Computed values

formula & theory & remark & result \\
\hline
one Co atom on suspended single-layer 1T-TiS$_{2}$ with a closest-spaced pair of V_S, one per face & HSE06+rVV10 on r2SCAN+rVV10 geometries & not checked against measurements; the empty opening is metastable & through-sheet diffusion barrier from where the atom lands 1.03 eV; through-plane migration barrier across the sheet from the deepest site 0.87 eV \\
one Ti atom on free-standing graphene with a single C vacancy, at 2% biaxial tension & rev-vdW-DF2 on r2SCAN+rVV10 geometries & not checked against measurements; leaving the opening costs more & through-sheet diffusion barrier from where the atom lands 3.57 eV \\
Sn atom adsorbed on free-standing graphene containing a divacancy with 4 N-for-C substitutions around its edge & rev-vdW-DF2 on r2SCAN+rVV10 geometries & not checked against measurements; leaving the opening costs more & through-sheet diffusion barrier from where the atom lands 3.40 eV \\
one Pd atom on defect-free freestanding single-layer 1T-PtS$_{2}$ & HSE06+rVV10 on r2SCAN+rVV10 geometries & not checked against measurements & through-sheet diffusion barrier from where the atom lands 3.75 eV \\
single Sr atom on free-standing graphene with a six-atom vacancy (one ring removed) whose 6 edge atoms are each terminated by one H & r2SCAN+rVV10 & not checked against measurements; assumes that the spin changes freely & through-sheet diffusion barrier from where the atom lands 1.62 eV \\
one Ir atom on a free-standing 1H-TaS$_{2}$ sheet with an O impurity on one S site of the upper surface & RPBE on rev-vdW-DF2 geometries & not checked against measurements; a trap on the path costs more to leave; from below, a trap on the path costs more to leave & penetration barrier from above, relative to the landing site 1.85 eV; penetration barrier from below, relative to the landing site 2.27 eV \\
isolated Au atom on substrate-free 1H-WSe$_{2}$ single layer with two side-by-side through-thickness Se divacancies & RPBE on r2SCAN+rVV10 geometries & not checked against measurements; leaving the opening costs more & through-sheet diffusion barrier from where the atom lands 1.61 eV \\
single Ir atom on freestanding monolayer h-BN with a single B vacancy whose 3 rim atoms are exchanged for O & HSE06+rVV10 on r2SCAN+rVV10 geometries & not checked against measurements & through-sheet diffusion barrier from where the atom lands 1.78 eV \\
one V atom on free-standing graphene with a divacancy whose 4 rim atoms are replaced by N & rev-vdW-DF2 on r2SCAN+rVV10 geometries & not checked against measurements; leaving the opening costs more & through-sheet diffusion barrier from where the atom lands 0.19 eV \\
Hf adatom on a free-standing 1T-ZrS$_{2}$ monolayer containing a single top-layer S vacancy & RPBE on r2SCAN+rVV10 geometries & not checked against measurements; may not be converged; a trap on the path costs more to leave; assumes that the spin changes freely & penetration barrier from above, relative to the landing site 1.06 eV; penetration barrier from below, relative to the landing site 1.67 eV \\
single W atom adsorbed on a free-standing 1H-MoS$_{2}$ monolayer containing one substitutional Nb at one Mo site & rev-vdW-DF2 on r2SCAN+rVV10 geometries & not checked against measurements; the path crosses beside the opening; a trap on the path costs more to leave; assumes that the spin changes freely & through-sheet diffusion barrier from where the atom lands 1.30 eV \\
one Mo atom on suspended single-layer 1H-MoS$_{2}$ with two vertically aligned S vacancies, one per face & RPBE on r2SCAN+rVV10 geometries & not checked against measurements; assumes that the spin changes freely & through-sheet diffusion barrier from where the atom lands 2.79 eV \\